Simulation summary

Compound & Symmetry & expt. & Method & Result \\
\hline
Ge3SnSi2N8 & C2, monoclinic & - & r2SCAN & mean clamped-ion dielectric constant 5.203 \\
ordered Zr0.5Ti0.5O2 & I4_1/amd, tetragonal & Zr0.5Ti0.5O2 (Pbcn): refractive index = 2.2 (film, at 500 nm) & PBE & mean clamped-ion dielectric constant 5.192; directionally averaged long-wavelength refractive index 2.279; optical birefringence (extraordinary minus ordinary) 0.173 \\
LaLuAl2O6 & R3, rhombohedral & - & PBE & mean clamped-ion dielectric constant 4.249; directionally averaged long-wavelength refractive index 2.061; optical birefringence (extraordinary minus ordinary) -0.046 \\
LiGaS2 & P-3m1, trigonal & - & PBEsol & mean clamped-ion dielectric constant 7.475; directionally averaged long-wavelength refractive index 2.734 \\
HfTiZr2O8 & C222, orthorhombic & - & PBE & mean clamped-ion dielectric constant 4.835 \\
Sr2ZrTiO6 & P4mm & - & PBEsol & mean clamped-ion dielectric constant 5.023; directionally averaged long-wavelength refractive index 2.241; optical birefringence (extraordinary minus ordinary) -0.081 \\
RbGeCl3 & P2_1/m, monoclinic & - & PBEsol & mean clamped-ion dielectric constant 3.138; directionally averaged long-wavelength refractive index 1.771 \\
Li4Cl3F & Pm-3m, cubic & - & r2SCAN & mean clamped-ion dielectric constant 2.636; directionally averaged long-wavelength refractive index 1.623; optical birefringence (extraordinary minus ordinary) 0.000 \\
TlPbI3 & Cmcm, orthorhombic & - & r2SCAN & mean clamped-ion dielectric constant 5.877; directionally averaged long-wavelength refractive index 2.424 \\
ordered Hf0.5Zr0.5Cl4 & P2, monoclinic & - & PBE+D3(BJ) & mean clamped-ion dielectric constant 3.308 \\
ZnCdTi2O6 & R3, rhombohedral & - & PBEsol & mean clamped-ion dielectric constant 5.824; directionally averaged long-wavelength refractive index 2.413; optical birefringence (extraordinary minus ordinary) -0.216 \\
LiCa3MgB3N6 & R-3m & - & r2SCAN & mean clamped-ion dielectric constant 4.161; directionally averaged long-wavelength refractive index 2.040; optical birefringence (extraordinary minus ordinary) -0.033 \\